## Ga2O3 (amorphous), O atom (bonded to 4 Ga; 3.00 Å from the defect) at an O vacancy holding two H (charge 0; as two H on metals; the missing O was bonded to 3 Ga; nearest metals Ga at 1.7 Å, Ga at 1.9 Å, Ga at 2.1 Å, Ga at 2.9 Å and Ga at 3.2 Å)
HSE06 on r2SCAN geometries results
remark: such values missed their lab check; a learned potential made the glass; the sign means little, as η is near 1
nuclear quadrupole coupling constant C_Q of ¹⁷O: 2.23 MHz

## low-density a-InGaZnO4 (ρ = 5.53 g/cm³), O atom (neighbours Zn at 1.96 Å (which has 4 O), In at 2.08 Å (4 O), In at 2.13 Å (5 O), In at 2.46 Å (5 O); 2.51 Å from the defect) at an O vacancy (charge +2; the missing O was bonded to 1 In, 1 Ga and 1 Zn; nearest metals Ga at 2.0 Å, Zn at 2.1 Å, In at 2.3 Å, Ga at 2.6 Å and Ga at 3.3 Å), 1 eV line broadening, absolute energy scale set by the measured peak of ZnO
r2SCAN with half a core hole results
remark: not checked against measurements; a learned potential made the glass; includes a lasting rearrangement of the glass
O K-edge absorption cross section at the 1st of 3 peaks: 1.00 Mb
O K-edge absorption cross section at the 2nd of 3 peaks: 1.03 Mb
O K-edge XANES intensity at the top of peak 3 of 3 (as a cross section): 0.51 Mb

## SiH2I2* dissociation to SiHI2* + H* on Ni-terminated δ-Ni2Si(100) (cell axes ordered b < a < c)
harmonic transition-state theory on RPBE//rev-vdW-DF2 results
remark: an adsorbate has partly split; it probably has a faster way to split
log10 k_fwd (s⁻¹) at 200 °C: 13.0
log10 k_fwd (s⁻¹) at 300 °C: 13.1
log10 k_fwd (s⁻¹) at 400 °C: 13.1

## the aqueous cleavage of the V-O bond of VO(OH)2-OVO(OH)2 (a cluster model of V2O5) by HF2⁻, 3 further explicit waters, etchant at 1 mol/L, a path on which the metal first binds the new group
r2SCAN-D4/SMD//B3LYP-D4 results
remark: this method missed its lab check; includes the metal's uptake of water; the metal may hold too few waters; forms with a further bridge, which can be much lower, were left out
relative free energy of the product complex (PC) at 25 °C, with the sum of the isolated reactants set to zero: -12.0 kJ mol⁻¹